compound	space group	method	largest spin moment on one atom [μB]
ZrVO4	No. 7	MVS	1.002